Calculated properties

Crystal & Space group & Method & Result & expt. \\
\hline
LiFeO2 & P63mc & HSE & calculated least direct gap 3.79 eV; density 4.01 g/cm³; energy above competing phases 55 meV/atom & LiFeO2 (cubic, Fm-3m): density 4.368 g/cm³ (single crystal) \\
rhombohedral Bi$_7$SbSi$_6$O$_{24}$ & R3 & HSE & calculated least direct gap 5.25 eV; calculated band gap with spin-orbit coupling 4.60 eV; density 6.38 g/cm³; energy above competing phases 3 meV/atom & - \\